Calculated properties

HSE06 on r2SCAN geometries gives an O atom (bonded to 1 In and 2 Ga; 2.71 Å from the defect) at interstitial H (charge -1; as a hydroxyl; nearest metals Ga at 2.2 Å, Zn at 2.4 Å, Ga at 2.4 Å, In at 2.9 Å and Ga at 3.0 Å) in InGaZnO4 in the amorphous phase (remark: such values missed their lab check; a learned potential made the glass; metals trap two of the electrons, and in HSE06 such forms are almost never as stable as charge +1; includes a lasting rearrangement of the glass) a NQCC C_Q for ¹⁷O of 4.49 MHz.
LAK on r2SCAN geometries predicts that an O atom (bonded to 3 In and 1 Zn; to 3 In without the defect; 2.72 Å from the defect) at an O vacancy holding one H (charge -1; as H on metal; the missing O was bonded to 3 In; nearest metals In at 1.9 Å, In at 2.2 Å, In at 2.4 Å, In at 2.5 Å and Ga at 3.6 Å) in amorphous 5:1:6 indium-gallium-zinc oxide (remark: such values missed their lab check; a learned potential made the glass; it may ionize in a larger cell; metals trap two of the electrons, and in HSE06 such forms are almost never as stable as charge +1; includes a lasting rearrangement of the glass) has a NQCC C_Q for ¹⁷O of 1.73 MHz.
HSE06 on r2SCAN geometries predicts that an O atom (bonded to 3 In; 3.30 Å from the defect) at interstitial H (charge +1; as a hydroxyl; nearest metals Ga at 2.3 Å, In at 2.6 Å, In at 2.8 Å, In at 3.0 Å and In at 3.0 Å) in amorphous In-Ga oxide (In:Ga = 3:1) (remark: such values missed their lab check; a learned potential made the glass) has a NQCC C_Q for ¹⁷O of 4.70 MHz.
r²SCAN predicts that an O atom (bonded to 1 In and 3 Zn; 2.99 Å from the defect) at interstitial H (charge +1; as a hydroxyl; nearest metals Zn at 2.2 Å, Zn at 2.4 Å, Zn at 2.5 Å, Ga at 2.5 Å and In at 2.7 Å) in amorphous In-Ga-Zn oxide (In:Ga:Zn = 1:1:2) (remark: such values missed their lab check; a learned potential made the glass; the sign means little, as η is near 1) has a NQCC C_Q for ¹⁷O of -1.76 MHz and an asymmetry ηQ of the quadrupole coupling tensor of 0.93.
r²SCAN gives an O atom (bonded to 1 Ga and 3 Zn at 1.83 to 2.48 Å) in amorphous 1:3:6 indium-gallium-zinc oxide (defect-free, quenched sample 1) (remark: such values missed their lab check; a learned potential made the glass) a NQCC C_Q for ¹⁷O of 3.76 MHz and an asymmetry ηQ of the quadrupole coupling tensor of 0.61.
r²SCAN predicts that an O atom (bonded to 4 In; 3.37 Å from the defect) at an O vacancy holding one H (charge +1; as H on metal; the missing O was bonded to 3 In; nearest metals In at 1.9 Å, In at 2.0 Å, In at 2.9 Å, In at 3.6 Å and In at 3.7 Å) in In2O3 in the amorphous phase (remark: such values missed their lab check; a learned potential made the glass) has a NQCC C_Q for ¹⁷O of -3.29 MHz and an asymmetry ηQ of the quadrupole coupling tensor of 0.67.
LAK on r2SCAN geometries predicts that an O atom (bonded to 1 In and 3 Zn; 2.91 Å from the defect) at an O vacancy holding one H (charge -1; as H on metal; the missing O was bonded to 3 In and 1 Zn; nearest metals In at 1.7 Å, Zn at 2.0 Å, Zn at 2.2 Å, Zn at 2.7 Å and Zn at 3.0 Å) in amorphous In-Zn oxide (In:Zn = 1:3) (remark: such values missed their lab check; a learned potential made the glass; it may ionize in a larger cell; metals trap two of the electrons, and in HSE06 such forms are almost never as stable as charge +1; the sign means little, as η is near 1) has a NQCC C_Q for ¹⁷O of 2.30 MHz.
r²SCAN gives an O atom (bonded to 2 In and 1 Ga; 3.08 Å from the defect) at an O vacancy (charge +2; the missing O was bonded to 4 In; nearest metals In at 2.0 Å, In at 2.3 Å, In at 2.4 Å, In at 2.4 Å and Ga at 3.3 Å) in amorphous 3:1:2 indium-gallium-zinc oxide (remark: such values missed their lab check; a learned potential made the glass; includes a lasting rearrangement of the glass) a NQCC C_Q for ¹⁷O of 4.60 MHz and an asymmetry ηQ of the quadrupole coupling tensor of 0.41.
HSE06 on r2SCAN geometries gives an O atom (bonded to 2 Ga; to 3 Ga without the defect; 2.82 Å from the defect) at interstitial H (charge -1; as a hydroxyl; nearest metals Ga at 2.5 Å, In at 2.6 Å, Ga at 2.7 Å, Ga at 3.0 Å and Ga at 3.1 Å) in a-In-Ga-O (cation ratio In:Ga = 1:5) (remark: such values missed their lab check; a learned potential made the glass; metals trap two of the electrons, and in HSE06 such forms are almost never as stable as charge +1) a NQCC C_Q for ¹⁷O of -5.22 MHz.
r²SCAN gives an O atom (neighbours Zn at 1.93 Å (which has 4 O), In at 2.09 Å (6 O), In at 2.13 Å (5 O); 2.47 Å from the defect) at interstitial H (charge -1; as H on metal; nearest metals In at 1.8 Å, In at 2.3 Å, Zn at 2.4 Å, Zn at 3.0 Å and Zn at 3.1 Å) in amorphous In-Ga-Zn oxide (In:Ga:Zn = 2:1:1) (remark: such values missed their lab check; a learned potential made the glass; usually not the lowest form at this charge) a NQCC C_Q for ¹⁷O of 4.74 MHz and an asymmetry ηQ of the quadrupole coupling tensor of 0.22.
LAK on r2SCAN geometries predicts that an O atom (bonded to 1 In and 3 Zn; 3.51 Å from the defect) at an O vacancy holding one H (charge -1; as H on metal; the missing O was bonded to 4 Zn; nearest metals Zn at 1.8 Å, Zn at 1.9 Å, Zn at 2.4 Å, Zn at 2.6 Å and Zn at 3.2 Å) in a-In-Zn-O (cation ratio In:Zn = 1:5) (remark: such values missed their lab check; a learned potential made the glass; it may ionize in a larger cell; metals trap two of the electrons, and in HSE06 such forms are almost never as stable as charge +1) has a NQCC C_Q for ¹⁷O of 2.90 MHz.
HSE06 on r2SCAN geometries predicts that an O atom (bonded to 1 Ga and 2 Zn; 3.37 Å from the defect) at an O vacancy (charge 0; the missing O was bonded to 1 In and 2 Ga; nearest metals Ga at 1.4 Å, In at 1.7 Å, Ga at 2.9 Å, Zn at 3.3 Å and Ga at 3.4 Å) in amorphous 1:2:1 indium-gallium-zinc oxide (remark: such values missed their lab check; a learned potential made the glass) has a NQCC C_Q for ¹⁷O of 4.62 MHz.
r2SCAN with semicore states gives an O atom (bonded to 2 Ga and 1 Zn at 1.84 to 2.12 Å) in amorphous Ga-Zn oxide (Ga:Zn = 1:1) (defect-free, quenched sample 2) (remark: such values missed their lab check; a learned potential made the glass) a NQCC C_Q for ¹⁷O of 5.80 MHz.
HSE06 on r2SCAN geometries predicts that an O atom (bonded to 4 In; 3.01 Å from the defect) at interstitial H (charge +1; as a hydroxyl; nearest metals In at 2.7 Å, In at 2.8 Å, In at 2.9 Å, In at 3.0 Å and In at 3.1 Å) in amorphous 4:1:1 indium-gallium-zinc oxide (remark: such values missed their lab check; a learned potential made the glass; includes a lasting rearrangement of the glass) has a NQCC C_Q for ¹⁷O of 2.05 MHz.
LAK on r2SCAN geometries gives an O atom (neighbours Zn at 1.94 Å (which has 4 O), In at 2.09 Å (5 O), In at 2.24 Å (6 O), Zn at 2.27 Å (4 O); 1.68 Å from the defect) at an O vacancy (charge +2; the missing O was bonded to 1 In and 3 Zn; nearest metals Zn at 1.9 Å, In at 2.1 Å, Zn at 2.2 Å, Zn at 3.1 Å and Zn at 3.2 Å) in a-In-Zn-O (cation ratio In:Zn = 1:1) (remark: such values missed their lab check; a learned potential made the glass) a NQCC C_Q for ¹⁷O of 2.80 MHz and an asymmetry ηQ of the quadrupole coupling tensor of 0.30.
LAK on r2SCAN geometries gives an O atom (neighbours Ga at 1.80 Å (which has 4 O), Ga at 1.80 Å (4 O); 2.92 Å from the defect) at interstitial H (charge -1; as H on metal; nearest metals Ga at 1.7 Å, Zn at 1.8 Å, Zn at 2.7 Å, Ga at 3.0 Å and Ga at 3.1 Å) in amorphous 2:2:1 indium-gallium-zinc oxide (remark: such values missed their lab check; a learned potential made the glass; usually not the lowest form at this charge; the sign means little, as η is near 1) a NQCC C_Q for ¹⁷O of 4.97 MHz and an asymmetry ηQ of the quadrupole coupling tensor of 0.95.
LAK on r2SCAN geometries gives an O atom (bonded to 2 In and 1 Ga; 3.77 Å from the defect) at an O vacancy (charge 0; the missing O was bonded to 3 In; nearest metals In at 1.9 Å, In at 1.9 Å, In at 2.0 Å, Ga at 3.5 Å and In at 3.8 Å) in amorphous 3:1:1 indium-gallium-zinc oxide (remark: such values missed their lab check; a learned potential made the glass) a NQCC C_Q for ¹⁷O of 5.03 MHz.
HSE06 on r2SCAN geometries gives an O atom (bonded to 4 In; 3.19 Å from the defect) at an O vacancy holding two H (charge 0; as two H on metals; the missing O was bonded to 4 In; nearest metals In at 2.1 Å, In at 2.2 Å, In at 2.6 Å, In at 2.6 Å and In at 3.5 Å) in amorphous In-Ga oxide (In:Ga = 2:1) (remark: such values missed their lab check; a learned potential made the glass) a NQCC C_Q for ¹⁷O of 2.64 MHz.
r²SCAN gives an O atom (bonded to 2 In, 1 Ga and 1 Zn; 2.51 Å from the defect) at interstitial H (charge +1; as a hydroxyl; nearest metals In at 2.6 Å, Ga at 2.6 Å, In at 2.8 Å, In at 3.1 Å and In at 3.1 Å) in amorphous 3:2:1 indium-gallium-zinc oxide (remark: such values missed their lab check; a learned potential made the glass; includes a lasting rearrangement of the glass) a NQCC C_Q for ¹⁷O of 4.78 MHz and an asymmetry ηQ of the quadrupole coupling tensor of 0.28.
r²SCAN gives an O atom (bonded to 1 Ga and 2 Zn; 3.18 Å from the defect) at an O vacancy holding one H (charge -1; as H on metal; the missing O was bonded to 3 Ga; nearest metals Ga at 1.4 Å, In at 2.1 Å, Zn at 2.4 Å, Ga at 3.3 Å and Ga at 3.4 Å) in amorphous 1:3:2 indium-gallium-zinc oxide (remark: such values missed their lab check; a learned potential made the glass; metals trap two of the electrons, and in HSE06 such forms are almost never as stable as charge +1) a NQCC C_Q for ¹⁷O of 5.78 MHz and an asymmetry ηQ of the quadrupole coupling tensor of 0.54.
r2SCAN with semicore states gives an O atom (bonded to 2 In and 1 Zn at 1.96 to 2.05 Å) in amorphous In-Ga-Zn oxide (In:Ga:Zn = 2:1:2) (defect-free, quenched sample 1) (remark: such values missed their lab check; a learned potential made the glass) a NQCC C_Q for ¹⁷O of -4.03 MHz.
HSE06 on r2SCAN geometries predicts that an O atom (bonded to 3 Ga; 2.24 Å from the defect) at an O vacancy holding two H (charge 0; as two H on metals; the missing O was bonded to 3 Ga; nearest metals Ga at 1.7 Å, Ga at 1.9 Å, Ga at 2.1 Å, Ga at 2.9 Å and Ga at 3.2 Å) in amorphous Ga2O3 (remark: such values missed their lab check; a learned potential made the glass) has a NQCC C_Q for ¹⁷O of 6.75 MHz.
r²SCAN gives an O atom (bonded to 1 In, 1 Ga and 1 Zn at 1.87 to 2.04 Å) in amorphous 4:2:3 indium-gallium-zinc oxide (defect-free, quenched sample 6) (remark: such values missed their lab check; a learned potential made the glass) a NQCC C_Q for ¹⁷O of 5.03 MHz and an asymmetry ηQ of the quadrupole coupling tensor of 0.34.
r²SCAN gives an O atom (bonded to 2 In and 2 Zn at 2.01 to 2.30 Å) in amorphous 2:1:3 indium-gallium-zinc oxide (defect-free, quenched sample 1) (remark: such values missed their lab check; a learned potential made the glass) a NQCC C_Q for ¹⁷O of -1.89 MHz and an asymmetry ηQ of the quadrupole coupling tensor of 0.48.